Calculated properties

- dimanganese nitride (Mn2N) in Pnnm, biaxially strained by -1% in the (001) plane: MS0 net magnetization 1.5 μB/atom
- Na2CuF4 in P2_1/c, biaxially strained by +1.2% in the (010) plane: vdW-DF net magnetization 0.1 μB/atom
- MnRh2WO8 in Cmmm, -3.6% biaxial strain in the (100) plane: HSE06 net magnetization 0.3 μB/atom
- RhPd3 in Pmmn: PBEsol+SOC (remark: doubtful) net magnetization 0.0 μB/atom
- CoAg7 in Fm-3m: HSE06 (remark: not the ground state) net magnetization 0.3 μB/atom
- Sc2TiInO6 in R3: LAK net magnetization 0.1 μB/atom
- PdCo2PtGe2 in Amm2, at 3 gigapascals: PBEsol net magnetization 0.0 μB/atom
- HfFeBC in P4/nmm, biaxially strained by +3% in the (001) plane: LDA (remark: not the ground state) net magnetization 0.3 μB/atom
- RbMnCl3 in P4/mbm, spins up-up-down: LDA net magnetization 0.3 μB/atom
- HfFe2Al in Fm-3m, uniaxial strain ε = +1% along [110]: HISS net magnetization 0.2 μB/atom
- C10H24Cu2N4O8 in P-1: HSE12s (remark: not the ground state) net magnetization 0.0 μB/atom
- Ti2NiAl3 in R-3m, on the lattice of Hf2NiAl3: HSE06 net magnetization 0.5 μB/atom
- CoFCl in P2_1/m, spin spiral, turn angle 90°: LDA+U net magnetization 0.0 μB/atom
- D03 triiron aluminide, uniaxial strain ε = -1.2% along [111]: PBEsol net magnetization 1.4 μB/atom [measured: unstrained Fe3Al (Fm-3m): saturation moment per atom = 1.3 μB]
- FeNi7B4 in Cmm2, +3% shear strain between [001] and [010]: HSE06 net magnetization 0.4 μB/atom
- Ta5VPt2 in P-4m2, spins alternating (100) planes: TM net magnetization 0.0 μB/atom